A neutral ruthenium antisite on the tungsten site (Ru_W) (next to 4 Pt, 4 Ru and 4 W) in Pt2Ru3W3 (Pmmm, orthorhombic) (32-atom host supercell) was studied in r2SCAN+SOC, where its density of states within about 0.4 eV of the Fermi energy equals 0.592 states/eV per atom.
A (100)-oriented surface of As2BaMgSn (Cmc21, orthorhombic) (slab thickness = 4.5 Å) was studied in PBEsol, where its computed band gap equals 1.35 eV.
CsMgAgS2 (Cmme) was studied in r²SCAN, where its ΔE_f equals -1.21 eV per atom.
Within HSE06, I6In2RbY (R3, rhombohedral) is found to have a mean atomic volume of 49.3 A^3/atom.